| formula | space group | system | theory | computed bandgap [eV] |
|---|---|---|---|---|
| Ga₂InY₃N₆ | P3m1 | - | AM05 | 1.03 |
| Fe₃Y | R-3m | -0.75% [0001] uniaxial strain | r2SCAN meta-GGA | 0.00 |